Calculated properties

α-cristobalite SiO2(101) with 4.9 F per nm², etch step (*O)2SiF2 + F(g) → (*O)SiF3 + *O• (F• breaking the Si-O back bond, from the Si side; once the site has reacted with 1 HF), 1.63 nm² cell / ωB97M-V//r2SCAN+rVV10 (remark: not checked against measurements) / adsorption energy before reaction (negative if bound) -0.05 eV / reaction energy (from the separated reactants to the product) -0.62 eV / reaction energy (from the separated reactants to the product, at the best site found) -0.87 eV
GaF3 (01-12) facet at its site of sixfold coordination, reaction Ga* + 3 F* + Hhfac(g) → Ga vacancy + GaF2(hfac)(g) + HF(g) at a top Ga atom (originally bonded to 6 F), 2.01 nm² surface cell / r2SCAN+rVV10 (remark: this method missed its lab check on which materials etch) / overall reaction energy per atom removed 3.81 eV
Al7BN8 in Cm, No. 8, As interstitial, atomically ordered alloy / HSE06 (remark: a lower state may be missing; the host's gap may be too narrow; this method missed its lab check) / transition level above valence band (+3/+2) 2.15 eV / transition level below conduction band (+3/+2) 2.90 eV / transition level above valence band (+2/+1) 2.42 eV / transition level below conduction band (+2/+1) 2.64 eV / transition level above valence band (-1/-2) 4.30 eV / transition level below conduction band (-1/-2) 0.75 eV
SH-adsorbed hydroxylated α-Al2O3 (0001) surface, 15.3 bridging OH groups/nm², adsorbed as the whole molecule, 0.73 per square nanometre / HSE06-D3//r2SCAN+rVV10 (remark: not checked against measurements) / adsorption energy (negative if bound) -0.57 eV